Nb2W2S6TeSe (space group Pm, No. 6) was studied in PET-OMat-S (machine-learned potential) (remark: doubtful: it includes the strain energy of another functional's geometry), where its ΔH_mix relative to NbWS3Te (Pmm2) and NbWS3Se (Pmm2) equals -0.026 meV atom⁻¹.
Within DFT (PBE), a (1 0 0)-oriented surface of LuTiO3Cl (space group C2/m, No. 12) (14.3 Å film) is found to have an electron affinity of 5.10 eV.
Ag2Cd (space group Immm) was studied in PET-OMat-S (machine-learned potential), where its atomic volume equals 18.9 A^3/atom.
Within DFT (PBEsol), a (110) film of CoSi2 (about 8 Å thick, with Fe for the outermost Si) is found to have a density of states N(E) averaged over approximately E_F ± 0.2 eV of 0.915 states/eV per atom, an electron spin polarization in an energy window around E_F of -18.04 % and a max. atomic spin moment m_s of 2.651 Bohr magnetons.
A copper-for-iridium substitution (next to 3 Ga and 6 Th) in ThIrGa (space group P31m, No. 157) (1 in 9) was studied in r2SCAN meta-GGA, where its density of states N(E) averaged over approximately E_F ± 0.4 eV equals 0.575 states/eV per atom.
A (10-10)-oriented surface of MnPdTe2 (space group P-3m1, No. 164) (7.1 Å film) was studied in DFT-LDA, where its work function Φ equals 4.90 eV.
Within AM05, a neutral O vacancy in La2PbSnO6 (space group R-3) (30-atom cell, from the pure elements) (remark: doubtful: it includes the strain energy of another functional's geometry) is found to have a formation energy E_f of 4.02 eV.
Within PET-OMat-S (machine-learned potential), a (1 1 0)-oriented surface of WGeSi (space group I4mm, No. 107) (4.6 Å film) is found to have an E_surf of 1.72 J/m².
A (1 1 0)-oriented surface of sinoite (Si2N2O) (18.8 Å film) was studied in DFT-LDA (remark: doubtful: it includes the strain energy of another functional's geometry), where its E_surf equals 2.16 J/m².
A (0 0 1)-oriented surface of ZnTa2O6 (space group C2, No. 5) (11.7 Å film) was studied in HSE06@PBE, where its theoretical lowest direct bandgap equals 5.796 eV. Experiment gives bulk ZnTa2O6 (Pbcn) a band gap of 4.36 eV.
Within DFT (PBEsol), the (001) surface of stishovite (SiO2) (space group P42/mnm) (4.0 Å film) is found to have an average nearest-neighbor distance ⟨d_NN⟩ of 1.668 Å, a geometric slab thickness excluding atomic radii of 2.961 Å and a separation of the closest pair of atoms of 1.642 Å.
In3GaSe3S (space group Pm, No. 6) was studied in PBE+D3(BJ), where its ρ_calc equals 5.203 g/cm^3, its average nearest-neighbor distance ⟨d_NN⟩ equals 2.542 Å, its cell length a equals 6.813 Å, its b lattice parameter equals 3.927 Å, its cell length c equals 8.467 Å and its ∠(a, c) of the conventional cell equals 105.7 deg.